Computed values

| compound | space group | case | theory | result |
|---|---|---|---|---|
| Cd3ZnSe4 | Amm2 | - | PET-OMat-S (machine-learned potential) | lowest optical phonon frequency at Γ (imaginary shown as negative) 35.27 1/cm |
| InGaY2N4 | #160 | uniaxial strain ε = +2.4% along [11-20] | PET-OMAD-S+D3(BJ) (machine-learned potential) | strain energy 3.277 meV per atom; applied uniaxial stress (σ > 0 for tension) 2.693 GPa |